Q: What does one-shot HSE06 on r2SCAN+rVV10 orbitals and geometries give for a free-standing brookite TiO2 nanosheet with (001) faces and 6 cation layers (indexing cell 9.2 Å × 5.4 Å × 5.1 Å, O-to-NH substitution density of 2 per 50 Å² per side) (remark: not checked against measurements; these methods wrongly put other TiO2 phases below rutile)?
A: The energy relative to the bulk rutile (P42/mnm) phase and free NH3 and H2O at 0 K is 373.4 meV per cation and the energy of the crystal that it was cut from relative to the bulk rutile (P42/mnm) phase is -42.7 meV per cation.